* amorphous In-Zn-O with In:Zn = 1:1, Zn atom (bonded to 4 O; 2.77 Å from the defect) at an O vacancy holding two H (charge 0; as two H on metals; the missing O was bonded to 3 In and 1 Zn; nearest metals Zn at 1.9 Å, In at 2.1 Å, In at 2.2 Å, In at 2.7 Å and Zn at 3.2 Å): HSE06 on r2SCAN geometries (remark: such values missed their lab check; a learned potential made the glass) quadrupole coupling C_Q of ⁶⁷Zn -18.8 MHz
* reaction Rh(CO)* → Rh* + CO* on Si-terminated MnP-type RhSi(011) (axes b < a < c): harmonic transition-state theory on rev-vdW-DF2 (remark: this method missed its lab check on barriers) log10 of the forward rate constant in s⁻¹ (200 °C) -0.5, log10 of the forward rate constant in s⁻¹ (300 °C) 1.8, log10 of the forward rate constant in s⁻¹ (400 °C) 3.4, log10 of the backward rate constant in s⁻¹ (300 °C, per site at unit coverages) 9.6